Calculated properties

formula	space group	case	theory	remark	result	experiment
orthorhombic HfZnSi<sub>2</sub>	Pmm2	-	r²SCAN	-	formation energy -0.23 eV per atom	-
monoclinic MnSi<sub>2</sub>Bi	P2/m	-	r²SCAN+rVV10	-	density 7.69 g/cm³; energy above competing phases 115 meV/atom; cohesive energy 4.00 eV/atom; states at Fermi level 0.20 per eV per atom	-
trigonal Pt<sub>2</sub>In<sub>2</sub>Te<sub>5</sub>	P3m1	-	r²SCAN+rVV10	-	volume 26.4 Å³ per atom	-
Ga4VO8	C2/m	-	HSE06	-	Young's modulus in HSE06 215 GPa; shear modulus in HSE06 83 GPa; bulk modulus 179 GPa	-
orthorhombic Cu<sub>9</sub>GeV<sub>3</sub>Se<sub>12</sub>	Cmm2	-	r²SCAN	-	largest atomic moment 1.29 μB; magnetisation 0.00 T	-
Sn2GeSi	P21/m	-	r²SCAN	-	density 4.90 g/cm³; energy above competing phases 35 meV/atom; cohesive energy 3.73 eV/atom; states at Fermi level 0.00 per eV per atom	-
tetragonal Pd<sub>8</sub>Si	I4/mmm	-	r²SCAN	-	density 11.16 g/cm³; energy above competing phases 83 meV/atom; cohesive energy 4.36 eV/atom; states at Fermi level 1.11 per eV per atom	-
monoclinic Ag<sub>3</sub>ScGeO<sub>5</sub>	P2<sub>1</sub>/c	-	r²SCAN	-	volume 13.4 Å³ per atom	-
NiScSe	P4/nmm	-	r²SCAN+rVV10	-	volume 18.0 Å³ per atom	-
Mn5CoP5	Cmc21	-	r²SCAN+rVV10	-	volume 13.4 Å³ per atom	-
tetragonal magnesium orthostannate	I4/mmm	-	r²SCAN+rVV10	-	density 5.03 g/cm³; cohesive energy 5.09 eV/atom	Mg2SnO4 (Fd-3m): density 4.74 g/cm³
trigonal V<sub>3</sub>Mn<sub>2</sub>C<sub>4</sub>	P-3m1	(01-12) surface plane	r²SCAN	-	work function 4.06 eV	-
tetragonal silicon dioxide	I-42d	-	r²SCAN+rVV10	-	formation energy -3.04 eV per atom	SiO2 (cristobalite): formation enthalpy -3.142 eV/atom (298 K, marked uncertain)
monoclinic CdMoTe<sub>2</sub>	Cm	-	r²SCAN+rVV10	-	formation energy -0.33 eV per atom	-
monoclinic LiCa<sub>6</sub>Ni<sub>3</sub>O<sub>12</sub>	C2	-	r²SCAN	-	largest atomic moment 0.84 μB; magnetisation 0.05 T	-
triclinic WMo<sub>2</sub>N<sub>6</sub>	P1	-	r²SCAN	-	volume 14.2 Å³ per atom	-
Cs4Fe2Mo2O11	P21/m	(100) surface	r²SCAN	perhaps lowered by a distortion	surface energy 0.17 J/m²	-
hexagonal CaFe<sub>4</sub>V<sub>2</sub>O<sub>12</sub>	P6<sub>3</sub>/mmc	-	r²SCAN+U	-	calculated band gap 2.10 eV	-
Ru4C	P-3m1	-	r²SCAN	-	magnetic moment 0.00 μB per atom	-
orthorhombic Sr(VO)<sub>2</sub>(PO<sub>4</sub>)<sub>2</sub>	Fdd2	-	r²SCAN+U	-	shear modulus 67 GPa; Young's modulus 169 GPa	-
monoclinic CaCu<sub>2</sub>O<sub>3</sub>	C2/c	-	r²SCAN	-	magnetic moment 0.00 μB per atom	-
NbRu3SnSb3	R3	-	HSE06	-	calculated band gap 0.00 eV	-
monoclinic Cu<sub>3</sub>Nb<sub>2</sub>N<sub>3</sub>S	Pc	-	r²SCAN+rVV10	-	volume 12.3 Å³ per atom	-
AgSbO3	P-1	-	r²SCAN	-	formation energy -1.13 eV per atom	-